Computed values

## Ga3AlP4 in P-43m, In on Al's site, an ordered alloy
DFT (r2SCAN) results
Bader charge of the In atom (defect charge 0): 0.95 e